Calculated properties

Within PBE0-D3(BJ)//ωB97X-D3(BJ), the gas-phase dissociative ionization e⁻ + W(NtBu)(NMe2)2 → W(NMe2)2 + NtBu⁺ (rearranged) + 2 e⁻ (remark: not checked against measurements; a ground state's spin is unsure) is found to have a thermochemical threshold energy at 0 K of 11.64 eV.
a Si dangling bond (backed by three Si) with added Cl near the interface of nitrided SiO2 on Si(001) (Si side of interface 1, d = 1.4 Å) was studied in HSE06 (remark: one site in one model; the site was built around H, so may be tight; a lower structure may be missing; not checked against measurements), where its binding energy (positive if bound) relative to a free Cl atom (charge 0 before and after) equals 3.78 eV, its binding energy (positive if bound) relative to a free Cl atom (Fermi level at the VBM of Si) equals 3.78 eV, its binding energy (positive if bound) relative to a free Cl atom (Fermi level at mid-gap of Si) equals 3.78 eV and its binding energy (positive if bound) relative to a free Cl atom (Fermi level at the CBM of Si) equals 3.47 eV.
Within HSE06 on r2SCAN geometries, an O atom (bonded to 1 In, 1 Ga and 2 Zn at 1.89 to 2.08 Å) in melt-quenched amorphous InGaZnO4 (quench rate 3 K/ps) (quenched, defect-free, sample ID 5) (remark: such values missed their lab check; a learned potential made the glass) is found to have a quadrupole coupling C_Q of ¹⁷O of 3.59 MHz.
The reaction Mo(cht)(CO)3 → Mo(cht)(CO)2* + CO (Mo(cht)(CO)3 = tricarbonyl(cycloheptatriene)molybdenum) on SiOCH, modeled as methylated amorphous SiO2 with 2.8 Si-CH3 and 1.4 OH per nm² (slab cell with a surface area of 1.45 nm²) was studied in HSE06-D3(BJ)//r2SCAN+rVV10 (remark: not checked against measurements; one patch of a glass that a learned potential made; the slab may have a lower form), where its reaction energy (from the separated reactants to the adsorbed products) equals 0.69 eV, its reaction energy (from the separated reactants to the separated products) equals 0.86 eV and its desorption energy of the gaseous product equals 0.17 eV.
fcc Cu(111) roughened by a two-layer-high mound of about one monolayer of its own atoms (surface area per cell: 89 Å²) was studied in LAK + Boltzmann transport (remark: the same calculation in r2SCAN missed its lab check), where its diffuseness 1 - p of electron scattering (share of drift momentum lost, 0 if specular) equals 0.820 and its added resistivity times thickness per surface of a thick film equals 9.63 μΩ cm nm.
perovskite SrTiO3 with 1 Ti replaced by Zr in a supercell of 4 formula units (film with 0% biaxial strain in the (111) plane, P1 symmetry, pseudocubic axes a, b, c from shortest to longest) was studied in PBEsol on r2SCAN+rVV10 geometries (remark: this method missed its lab check; for one orientation of the dopants), where its optical permittivity along a equals 5.64, its optical permittivity along b equals 5.64 and its optical permittivity along c equals 5.52.
gaseous InMe(NH2)2 (name: diamido(methyl)indium) was studied in ωB97X-D3(BJ), where its zero-point energy equals 2.322 eV.
B on O's site in Dy2O3 (Ia-3) (with chemical potentials relative to the elements of 0 eV for B and 0 eV for O) was studied in r2SCAN with HSE06 band edges (remark: the guest's 4f shell is frozen; not checked against measurements), where its formation energy with Fermi level at valence band top (charge -3) equals 24.27 eV and its formation energy with Fermi level in mid gap equals 5.73 eV.
Within PBEsol ΔSCF on r2SCAN+rVV10 geometries, an S atom (bonded to H and C, and to Ir of the surface) of intact adsorbed BuSH on bare Ir(111) surface (adsorbed at an areal density of 0.98/nm²) (remark: its lab check passed, but had no case like this) is found to have a core-level S 2p3/2 binding energy (from the Fermi level, calibrated to one measured line) of 163.55 eV.
Within a collision-limit estimate on ωB97M(2)//PBE0-D3(BJ), the gas-phase reaction Hf(NMe2)3(dmae) → Hf(NMe2)3 + dmae (dmae: 2-dimethylaminoethoxo) (remark: not checked against measurements) is found to have a log10 of an upper bound on the high-pressure rate constant in s⁻¹ (200 °C) of -39.2, a log10 of an upper bound on the high-pressure rate constant in s⁻¹ (300 °C) of -28.6 and a log10 of an upper bound on the high-pressure rate constant in s⁻¹ (400 °C) of -21.2.
V_Rh in rhodium silicide (#62) was studied in RPBE + dilute-defect thermodynamics (remark: not checked against measurements), where its effective formation energy at low temperature (stoichiometric crystal) equals 1.95 eV.
Within vdW-DF2, Hf(NMe2)4* on bare Al(111) (0.91 intact molecules per nm²) (remark: the same calculation in r2SCAN+rVV10 missed its lab check; may include a relaxation of the slab itself) is found to have an adsorption energy (negative if bound) of -1.10 eV.
Within harmonic transition-state theory on optB88-vdW//rev-vdW-DF2, cyclo[C(C(CH)(CH2))CCHC(CH3)CHCH](ads) → cyclo[C(C(CH)(CH2))CCHC(CH2)CHCH](ads) + H(ads) on Ru(10-15) (remark: the same calculation in rev-vdW-DF2 missed its lab check on barriers) is found to have a log10 of the forward rate constant in s⁻¹ (200 °C) of 6.4, a log10 of the forward rate constant in s⁻¹ (300 °C) of 7.5, a log10 of the forward rate constant in s⁻¹ (400 °C) of 8.3 and a log10 of the backward rate constant in s⁻¹ (300 °C, per site at unit coverages) of 3.6.
Within PBE0-D3(BJ) on r2SCAN+rVV10 geometries, the reaction Si-O + HBr → Si-Br + H-O of one molecule with one Si-O bond in methylated silica glass (SiCOH) with three Si atoms for every two methyl groups (simulation cell Si27C18O45H54) (one bond selected for low E_TS, r = 1.65 Å, θ(Si–O–Si) = 127°, nearest neighbors of attacked Si: 3 O and 1 C, of leaving O: 2 Si) (remark: not checked against measurements; the glass is a bond-switching model) is found to have an energy of the molecule beside the bond before it reacts (relative to the free gas and the empty glass) of -0.14 eV.
Within HSE06, wurtzite AlN doped with Hf (6.25% of cation sites), charge-compensated by cation vacancies (2.08% of cation sites) (fully relaxed, single Al44Hf3N48 SQS) (remark: the same calculation in r2SCAN+rVV10 missed its lab check) is found to have an optical permittivity perpendicular to c of 4.30 and an optical permittivity along c of 4.48.
Within rev-vdW-DF2, an ordered monolayer of the aminosilane C10H17NSi (O-H* + R-SiMe2(NMe2) → O-SiMe2R* + HNMe2, R = phenyl) on α-Al2O3(0001) hydroxylated to 15.3 bridge-bonded OH per nm² (molecules packed at 2.56 per nm², 2 to a cell) (remark: this kind of calculation missed its lab check) is found to have a monolayer thickness (from the uncoated surface's top atom to the molecules', not counting H) of 5.3 Å.